Calculated properties

According to PBEsol on HSE06 geometries, an oxygen monovacancy in wurtzite zinc monoxide (space group P63mc) (charge +1, spin 1/2, about C3v symmetry, nucleus: Zn with 4 O at 1.96 to 2.01 Å, 5.26 Å from the atom with the most spin, mean of 3 alike) (remark: this charge is never the stable one) has a ⁶⁷Zn quadrupolar coupling constant CQ of 7.97 MHz and a local spin population from Voronoi analysis of 0.004 electrons.